With PBEsol, we obtain for a 2D slab of B2NSb (+0.75% in-plane biaxial strain) an EA of 4.44 eV.